Calculated properties

Crystal  Space group  Theory  Computed band-gap energy [eV]
Gd$_{2}$MoO$_{2}$  I4/mmm, #139  DFT-HSE06  0.00